Calculated properties

[DFT (r2SCAN)] Mo_Sn-doped Zn2SnO4 (P4122) at 12.5% site fraction, 1.5×10²¹ Mo/cm³, periodic array of neutral dopants, at the undoped r2SCAN lattice, no spin-orbit coupling (remark: not checked against measurements): mean energy of the majority-spin Mo d level in the conduction band above the valence band edge = 2.73 eV, onset of the majority-spin Mo d-derived states in the conduction band above the VBM = 2.68 eV, majority-spin Mo d CB resonance, upper edge above Ev = 2.77 eV, filling of the majority-spin Mo d level in the conduction band = 0.0 %, localisation on the Mo atom of the majority-spin Mo d band in the conduction band = 75 %